Compound, Space group, Case, Method, Density of states within about 0.2 eV of the Fermi level [states/eV per atom]
monoclinic ordered Si0.5Sn0.5, Cm, -1.5% biaxial strain in the (001) plane, DFT-LDA, 0.070